First-principles data

Al<sub>2</sub>Hf<sub>3</sub>, slab cut parallel to the (100) plane, roughly 11 Å in thickness, outermost Al sites occupied by In
functional: PBEsol
mean NN distance: 2.787 Å
distance between the outermost atomic planes: 10.25 Å
substituent–host NN distance in the slab: 2.842 Å

Al<sub>3</sub>Cu<sub>2</sub>Ta<sub>3</sub> [P3m1], (11-20) face, 4.4 Å thin film
functional: r2SCAN
mean NN distance: 2.533 Å
distance between the top and bottom atomic planes of the slab: 2.461 Å
shortest interatomic distance d<sub>min</sub>: 2.464 Å

Al<sub>2</sub>InAsSb<sub>2</sub> [Imm2], (0 1 0) face, 19.4 Å thin film
functional: HSE06
mean NN distance: 2.559 Å
distance between the top and bottom atomic planes of the slab: 17.95 Å
shortest interatomic distance d<sub>min</sub>: 2.433 Å

ZrSnSe4 [P21/m], sheet, 1 layer
functional: HSE06+D3
mean NN distance: 2.662 Å
distance between the outermost atomic planes: 3.356 Å
length of lattice vector a: 3.791 Å
unit-cell edge length b: 13.23 Å

ZrHfCS [R3m], (11-20) face, 10.1 Å thin film
functional: r2SCAN
mean NN distance: 2.298 Å
distance between the top and bottom atomic planes of the slab: 8.954 Å
shortest interatomic distance d<sub>min</sub>: 2.130 Å

Au<sub>3</sub>Ni [P4/mmm], (1 1 0) face, 6.1 Å thin film
functional: PBEsol
mean NN distance: 2.644 Å
distance between the top and bottom atomic planes of the slab: 4.154 Å
shortest interatomic distance d<sub>min</sub>: 2.539 Å

Pt<sub>3</sub>Co [P4/mmm], (1 1 0) face, 3.8 Å thin film
functional: r2SCAN
mean NN distance: 2.595 Å
distance between the top and bottom atomic planes of the slab: 1.905 Å
shortest interatomic distance d<sub>min</sub>: 2.556 Å

CoRu<sub>2</sub> [P-3m1], (0001) face, 6.3 Å thin film
functional: PBEsol
mean NN distance: 2.492 Å
distance between the top and bottom atomic planes of the slab: 3.962 Å
shortest interatomic distance d<sub>min</sub>: 2.492 Å

Hf2ZrTi2S10 [C2/m], sheet, 2 layers
functional: r2SCAN+D3(BJ)
mean NN distance: 2.468 Å
distance between the outermost atomic planes: 8.761 Å
average spacing between neighboring layers: 5.814 Å

SbSeCl [R-3m], two-dimensional structure, 2 monolayers
functional: HSE06+D3
mean NN distance: 2.790 Å
distance between the outermost atomic planes: 9.487 Å
average spacing between neighboring layers: 6.326 Å

Ga4SeS3 [C2/m], sheet, 2 layers
functional: HSE06+D3
mean NN distance: 2.346 Å
distance between the outermost atomic planes: 12.95 Å
average spacing between neighboring layers: 8.045 Å

CrB-type YGe [Cmcm], (100) surface, 4.2 Å film
functional: r2SCAN
mean NN distance: 2.747 Å
distance between the top and bottom atomic planes of the slab: 2.299 Å
shortest interatomic distance d<sub>min</sub>: 2.590 Å

NiNbAs [Pnma], (0 0 1) face, 7.2 Å thin film
functional: r2SCAN
mean NN distance: 2.425 Å
distance between the top and bottom atomic planes of the slab: 5.907 Å
shortest interatomic distance d<sub>min</sub>: 2.286 Å

IrB2 [Pmmn], (100) surface, 7.8 Å film
functional: r2SCAN
mean NN distance: 1.878 Å
distance between the top and bottom atomic planes of the slab: 6.131 Å
shortest interatomic distance d<sub>min</sub>: 1.704 Å

Co<sub>6</sub>Hf<sub>2</sub>B, slab cut parallel to the (111) plane, film thickness ~9 Å, plane indexed on the ordered lattice, Fe replacing the outermost Co atoms
functional: PBEsol
mean NN distance: 2.099 Å
distance between the outermost atomic planes: 6.594 Å
substituent–host NN distance in the slab: 1.982 Å

Au<sub>5</sub>Ba [P6/mmm], (10-10) face, 12.0 Å thin film
functional: r2SCAN
mean NN distance: 2.857 Å
distance between the top and bottom atomic planes of the slab: 10.78 Å
shortest interatomic distance d<sub>min</sub>: 2.680 Å